Simulation summary

## corundum (Al2O3), complex formed by carbon incorporated on the aluminum sublattice and a missing aluminum atom, charge +2, spin 2, about C1 symmetry, nucleus: Al with 6 O at 1.89 to 1.94 Å, part of the defect, 3.69 Å from the atom with the most spin
r²SCAN on HSE06 geometries results
remark: the ground state is unsure; the isotropic part lacks core polarization
isotropic ²⁷Al hyperfine coupling a: -0.28 MHz
axial ²⁷Al hyperfine coupling b (A∥ = a + 2b): 0.17 MHz

## AlN (aluminum nitride), aluminum interstitial, charge 0, spin 1/2, about Cs symmetry, nucleus: Al with 4 N at 1.89 to 2.12 Å and 1 Al at 2.48 Å, 3.0 Å from the atom with the most spin, mean of 2 alike
DFT-HSE06 results
remark: the isotropic part lacks core polarization
isotropic ²⁷Al hyperfine coupling a: 33.2 MHz
axial ²⁷Al hyperfine coupling b (A∥ = a + 2b): 8.59 MHz